Compound	Functional	Remark	Hole barrier [eV]
Ta3V/amorphous ZrO2	r2SCAN with HSE06 band edges	a learned potential made the glass; doubtful	3.86
CrB (010)/Bi2Se3 (0001) Schottky contact	r2SCAN+rVV10 with HSE06 band edges	this method failed a lab check: a barrier's change between two metals on one substrate	0.867